surface-fluorinated (-111)-oriented monoclinic HfO2 (fluorine areal density 18.3 nm⁻²), F atom (bonded to C; F-C 1.31 Å; one of 4 alike) of intact adsorbed hexafluorobutadiene, coverage 0.76 × 10¹⁴ cm⁻² | r²SCAN on r²SCAN+rVV10 geometries (remark: the surface is metastable, as it has a lower form) | ground-state Bader charge of F -0.65 e | F Bader charge (core-hole state, incl. hole charge) 0.07 e | extra electrons in the adsorbate's Bader volumes with the core hole relative to the ground state (overestimate of charge transfer) 0.04 | highest minus lowest initial-state F 1s core-level shift (CLS) among like atoms 0.23 eV